TiMoSeTe₃ (space group No. 12), two-dimensional (2D) nanosheet, thickness of 2 layers by HSE => average DOS within approximately ±0.2 eV of the Fermi level 0.343 states/eV per atom
(110)-oriented La₂Ni₃Si₂ surface (space group No. 12), film thickness 10.4 Å by SCAN+rVV10 => average DOS within approximately ±0.2 eV of the Fermi level 0.677 states/eV per atom
body-centered tetragonal gallium by DFT-LDA => average DOS within approximately ±0.2 eV of the Fermi level 0.345 states/eV per atom, Fermi velocity averaged over the Fermi surface 17.50 10⁵ m/s
(110)-oriented Ta₄W₃Mo₄ surface (space group No. 12), film thickness 8.9 Å by GGA-PBEsol => average DOS within approximately ±0.2 eV of the Fermi level 0.785 states/eV per atom
(112̄0)-oriented PdAg₅Sn₂ surface (space group No. 156), film thickness 7.7 Å by GGA-PBEsol (remark: doubtful) => average DOS within approximately ±0.2 eV of the Fermi level 0.368 states/eV per atom
(100)-oriented YGe₃ surface (space group No. 63), film thickness 10.0 Å by r²SCAN => average DOS within approximately ±0.2 eV of the Fermi level 0.587 states/eV per atom
(100)-oriented SmPt₂Ge₂ surface (space group No. 129), film thickness 4.3 Å by PBEsol+SOC => average DOS within approximately ±0.2 eV of the Fermi level 2.384 states/eV per atom, largest local magnetic moment (spin contribution) 5.433 μ_B, maximum magnitude of the site-projected orbital moment 2.022 μ_B
Ru5AuGa6 (space group Immm), (001) surface, 12.7 Å film by TM => average DOS within approximately ±0.2 eV of the Fermi level 0.694 states/eV per atom
(001)-oriented rock salt uranium antimonide surface, film thickness 9.1 Å by r²SCAN (remark: doubtful: the cell isn't fully relaxed) => average DOS within approximately ±0.2 eV of the Fermi level 1.311 states/eV per atom, spin polarization near the Fermi level 89.11 %, largest local magnetic moment (spin contribution) 2.723 μ_B
BaCu4P2 (space group C2/m), (110) surface, 11.4 Å film by MS0 => average DOS within approximately ±0.2 eV of the Fermi level 0.319 states/eV per atom
(010)-oriented Y₆Sb₅Se surface (space group No. 12), film thickness 12.8 Å by HSE => average DOS within approximately ±0.2 eV of the Fermi level 0.226 states/eV per atom
(101)-oriented Pd₂AgCu₃ surface (space group No. 123), film thickness 8.5 Å by r²SCAN => average DOS within approximately ±0.2 eV of the Fermi level 0.308 states/eV per atom
SrMg₂Ag, (001)-oriented film, approximately 13 Å thick, with Cd on the outermost Mg sites by MS-PBEl (remark: doubtful) => average DOS within approximately ±0.2 eV of the Fermi level 0.527 states/eV per atom
(110)-oriented SnSeTe surface (space group No. 12), film thickness 7.6 Å by TM => average DOS within approximately ±0.2 eV of the Fermi level 0.418 states/eV per atom
FeZn (space group No. 123) by HISS => average DOS within approximately ±0.2 eV of the Fermi level 0.312 states/eV per atom, spin polarization near the Fermi level -36.18 %, largest local magnetic moment (spin contribution) 3.120 μ_B
(112̄0)-oriented Sc₃HfPd₄ surface (space group No. 166), film thickness 4.6 Å by r²SCAN (remark: doubtful) => average DOS within approximately ±0.2 eV of the Fermi level 0.909 states/eV per atom